Simulation summary

Sr3CaSn4O12 (Pm), Vac_O[0] center (site 3 of 8), 40-atom simulation cell, with respect to the elemental phases
functional: SevenNet-0+D3(BJ) (machine-learned potential)
ΔE_f: 4.6 eV